First-principles data

When interstitial O near the a-HfO2/a-In3GaZn2O8 interface (5.4 Å inside a-In3GaZn2O8 from interface 2, coordinated by 2 O (q = +2) or by 2 In and 1 Zn (q = -2)) is calculated with r²SCAN (remark: one site in one model; the glass itself may hold the carrier; includes a wider rearrangement of the stack; the defect moves or rebonds away from this site; not converged with the cell's size; its depth differs with its charge; the same calculation in HSE06 missed its lab check), the 0/-2 CTL referenced to the VBM of amorphous In3GaZn2O8 is 0.36 eV.